First-principles data

| compound | system | theory | remark | result |
|---|---|---|---|---|
| InN (P63mc) with C on 2.78% of the In sites (8.9×10²⁰ cm⁻³) | periodic array of neutral dopants, at the undoped r2SCAN lattice, site symmetry m, no spin-orbit coupling | HSE06 on r²SCAN geometries | not checked against measurements | computed average in-gap impurity band energy relative to the VBM 0.27 eV; computed lowest energy of the dopant-induced band in the gap, referenced to the top of the valence band 0.21 eV; computed high-energy edge of the impurity band in the forbidden gap, measured from the top of the valence band 0.29 eV; occupancy of the in-gap impurity band 100 %; dopant (C) contribution to the in-gap defect band 0.0 %; contribution of the atoms neighboring C to the in-gap impurity band 56 % |
| InGaZnO4 (R3m) with Pb on 6.25% of the Zn sites (7.7×10²⁰ cm⁻³) | crystal with Ga and Zn in separate layers, periodic array of neutral dopants, at the undoped r2SCAN lattice, site symmetry m, no spin-orbit coupling | r2SCAN | not checked against measurements | computed average in-gap impurity band energy relative to the VBM 1.22 eV; computed lowest energy of the dopant-induced band in the gap, referenced to the top of the valence band 1.01 eV; computed high-energy edge of the impurity band in the forbidden gap, measured from the top of the valence band 1.26 eV; occupancy of the in-gap impurity band 100 %; dopant (Pb) contribution to the in-gap defect band 27 %; contribution of the atoms neighboring Pb to the in-gap impurity band 51 % |
| 4H-SiC:O (P63mc, 1.56% of C sites, [O] = 7.6×10²⁰ cm⁻³) | neutral impurity under periodic boundary conditions, cubic-like (k) site surrounded by 4 Si, site-symmetry group m (Cs), cell held at the undoped r2SCAN lattice, without spin-orbit coupling | HSE06 on r²SCAN geometries | not checked against measurements; another form is close in energy, and other methods may prefer it | computed average in-gap impurity band energy relative to the VBM 1.11 eV; computed lowest energy of the dopant-induced band in the gap, referenced to the top of the valence band 0.95 eV; computed high-energy edge of the impurity band in the forbidden gap, measured from the top of the valence band 1.16 eV; occupancy of the in-gap impurity band 100 %; dopant (O) contribution to the in-gap defect band 17 %; contribution of the atoms neighboring O to the in-gap impurity band 38 % |